Within DFT-r2SCAN, BiPd4As3 (Imm2) is found to have a spectral width of the hyperbolic regime of 0.00 eV and an interband ε2 averaged over 800–2500 nm of 56. Sr2Cu2S3 (C2/m) was studied in DFT-r2SCAN, where its elastic stiffness constant C44 equals 12.3 GPa, its elastic stiffness constant C55 equals 18.6 GPa, its elastic stiffness constant C66 equals 41.5 GPa, its elastic stiffness constant C15 equals -15.9 GPa, its elastic stiffness constant C25 equals -6.5 GPa and its elastic stiffness constant C35 equals -20.3 GPa. Within DFT-r2SCAN, RhAlCdO4 (P4122) is found to have a mn* parallel to the (001) plane of 0.46 m_e and an electron m* (∥ c) of 0.41 m_e. AuRbGeS3 (C2/m) was studied in r2SCAN+rVV10, where its size of the Ge NMR quadrupolar coupling CQ equals 33.2 MHz and its Ge NQR frequency ν_NQR (highest line) equals 5.08 MHz. B2 ScIr (Pm-3m) was studied in DFT-r2SCAN, where its L* value equals 79, its redness (a*) equals 1, its color parameter b* equals 28 and its CIE 1976 a,b chroma equals 28. Within r2SCAN+rVV10, RbKPb2As2 (P3m1) is found to have an ab-plane hole mass of 0.64 m_e and a hole effective mass along [001] of 0.27 m_e. Mn12O5F19 (P1) was studied in r2SCAN+U, where its Mn 3d contribution to N(EF) in states per eV per Mn atom equals 0.34, its O 2p contribution to N(EF) in states per eV per O atom equals 0.46 and its F 2p contribution to N(EF) in states per eV per F atom equals 0.061. TiNb7 (I4/mmm) was studied in DFT-r2SCAN, where its average Bader charge of Ti equals 0.92 e and its average Bader charge of Nb equals -0.13 e. La3Mg7Zn4 (C2/m) was studied in DFT-r2SCAN, where its La 5d contribution to N(EF) in states per eV per La atom equals 1.62, its La 4f contribution to N(EF) in states per eV per La atom equals 0.11 and its Zn 3d contribution to N(EF) in states per eV per Zn atom equals 0.007. Within DFT-r2SCAN, Ni4BaSb12 (Im-3) is found to have an unscreened Drude plasma energy of 3.90 eV, a lowest-energy plasmon of 14.80 eV, an opaque-surface solar absorptance α_sol of 39 %, a luminous transmittance T_lum for a 10 nm thin film of 18 % and an interband ε2 averaged over 800–2500 nm of 36. CeOCl (P4/nmm) was studied in r2SCAN+U, where its local magnetic moment on Ce equals 0.94 μ_B. ZnBa3Sb2O9 (P-3m1) was studied in DFT-r2SCAN, where its mn* parallel to the (001) plane equals 0.21 m_e and its electron m* (∥ c) equals 0.22 m_e. Within r2SCAN+rVV10, PtSe2Cl2 (C2/m) is found to have an electron m* at 8° relative to the c axis of 0.90 m_e, a b-axis electron effective mass of 0.95 m_e and an effective mass of electrons at an angle of 8° to the normal of the (100) plane of 3.5 m_e. Within DFT-HSE06, Bi3O4Br (Pnna) is found to have a calculated energy gap of 3.6 eV. Within r2SCAN+rVV10 shifted to the HSE06 gap, C5H5Ag2Cl2NS (P21/c) is found to have a principal refractive index at 589 nm (19° from a) of 2.02, a refractive index nb at 589 nm of 2.06 and a principal index of refraction at λ = 589 nm with vibration direction 17° from c of 2.60. Within r2SCAN shifted to the HSE06 gap, CmSF (P4/nmm) is found to have an ordinary refractive index at 589 nm of 2.60 and a refractive index along the c axis at 589 nm of 2.37. RuInSbO6 (P42nm) was studied in DFT-r2SCAN, where its ⟨μ_spin(Ru)⟩ including induced moments equals 2 μ_B. NpY3Tl4S8 (R-3m) was studied in r2SCAN+rVV10, where its average Bader charge of Tl equals 0.61 e, its average Bader charge of Y equals 2.01 e, its average Bader charge of Np equals 1.88 e and its average Bader charge of S equals -1.29 e. AlMgAgCl6 (P-31c) was studied in DFT-r2SCAN, where its mn* parallel to the (001) plane equals 0.40 m_e and its electron m* (∥ c) equals 0.37 m_e. Within DFT-r2SCAN, ScZr5Au6 (Cm) is found to have a formation energy from the elements of -0.6 eV atom⁻¹. Y3CuO6 (P-1) was studied in r2SCAN shifted to the HSE06 gap, where its principal refractive index at 589 nm (36° from a) equals 1.98, its principal index of refraction at λ = 589 nm with vibration direction 29° from c equals 2.44 and its index of refraction at 589 nm along a principal axis tilted 18° from b equals 2.57. Li3KGeO4 (P-1) was studied in DFT-r2SCAN, where its ratio of bulk to shear moduli (K/G) equals 1.62, its compressional wave velocity equals 6.26 km/s, its transverse wave speed cT equals 3.64 km/s, its vm equals 4.04 km/s, its T_Debye equals 535 K and its theoretical minimum κL equals 1.5 W/mK. Cs2Ba(SeO3)2 (R-3m) was studied in DFT-r2SCAN, where its V/N equals 22 Å³/atom. GeO2 (Cc) was studied in DFT-r2SCAN (remark: elastically unstable), where its elastic stiffness constant C11 equals 59.0 GPa, its elastic stiffness constant C12 equals 14.4 GPa, its elastic stiffness constant C13 equals 14.6 GPa, its elastic stiffness constant C22 equals 48.0 GPa, its elastic stiffness constant C23 equals 7.1 GPa and its elastic stiffness constant C33 equals 53.5 GPa.